First-principles data

With PBE, we obtain for Ti2NiCu (Pmma) a ΔH$_{f}$ of -0.23 eV atom⁻¹.
With r2SCAN+rVV10, we obtain for Sn$_{2}$Ta$_{2}$O$_{3}$F$_{8}$ (P$\bar{1}$) a net spin moment of 0.00 μB per atom.